At the PET-MAD-S 1.6 (machine-learned potential) level, Sr3Au2Zn2As4 (P-3m1) shows a bulk elastic modulus of 57 GPa. At the PBEsol level, La2FeIr4Pb3 (P-4m2) shows a ΔEf of -0.1 eV atom⁻¹. According to vdW-DF-cx, Fe6O (P-31m) has a magnetization M of 2.2 μB/atom. At the PBEsol level, WNi8 (I4/mmm) ([100] axis strained by +2.4%, remaining dimensions unchanged) shows a DOS within ~0.2 eV of EF of 1.248 states/eV per atom, an energy difference ΔE with respect to the unstrained lattice of 7.637 meV atom⁻¹ and a uniaxial stress (+ tensile, − compressive) of 8.892 GPa. According to PET-OMat-S (machine-learned potential), MnFe3Ga4 (R3) has a bulk elastic modulus of 114 GPa. According to HSE06, Lu2ZnPtO6 (C2/m) has a ΔEf of -2.3 eV atom⁻¹. According to HSE06, Ag3Ga2 (C2/m) has a V/N of 18 Å^3/atom. At the r²SCAN+rVV10 level, TaW6Mo (P4/mmm) shows a V/N of 16 Å^3/atom. At the r²SCAN+SOC level, Li2HgBr4 (Aem2) shows a ΔEf of -1.3 eV atom⁻¹. At the optB88-vdW level, CsGeI2Br (Pmmm) shows a ΔEf of -1.3 eV atom⁻¹. According to PBEsol, SrNiMnGe2 (I-4m2) (-0.5% (110) biaxial strain) has a magnetization M of 0.5 μB/atom. According to r²SCAN+rVV10, wolframite InTaO4 (P2/c) has a hole effective mass (harmonic mean over directions) of 1.992 m_0. According to PBEsol, Sc6YGaN8 (C2) (remark: doubtful: the gap is so narrow that the bands may be inverted) has a hole effective mass (harmonic mean over directions) of 0.336 m_0. According to PBEsol, ZnY2SiN4 (I-42m) has an electron effective mass m* of 0.27 m_0. At the r²SCAN level, NaZnBiSb (I4/mmm) shows a volumetric mass density of 6.187 g cm⁻³, a nearest-neighbor distance averaged over all atoms of 2.979 angstrom, a cell parameter a of 4.339 angstrom, a c-axis lattice parameter of 23.90 angstrom and a ⟨d⟩ from the Na site to its 12 NNs of 3.572 angstrom. According to N12, C4H4TlI3N2 (P-1) (-1.5% uniaxial strain along [010]) has a computed min. direct gap of 1.852 eV.